DFT results

## tungsten (W) in Im-3m, tin impurity atom on the (110) facet, surface: vicinal (5 4 -1), unreconstructed, step direction: [1-11], terrace width: 11.6 Å, coverage: 1 Sn per 8.2 Å of step, site: step-attached adatom
PBEsol results
remark: converged only to about 0.04 eV
work function change relative to the clean surface: 0.03 eV